Calculated properties

Crystal, System, Method, Remark, Result
C* on Ir(111) with 5.8 pre-adsorbed O* per nm², lateral cell area: 1.03 nm², rev-vdW-DF2, this method missed its lab check on clean surfaces, formation energy relative to CH4(g) and H2(g) 1.90 eV; ΔΔE_ads vs. clean surface (positive = weaker binding) 0.51 eV
CCHCC* on Al/Cu-terminated θ-CuAl2(101), -, rev-vdW-DF2, this method missed its lab check, formation energy relative to CH4(g) and H2(g) 7.14 eV